TaRuNiTe$_2$ [P-1, triclinic] | r2SCAN+rVV10 | D$_{calc}$: 9.74 g/cm3 | energy above the lowest-energy combination of other phases: 81 meV per atom | cohesive energy: 5.32 eV/atom | density of states at the Fermi level: 0.29 per eV per atom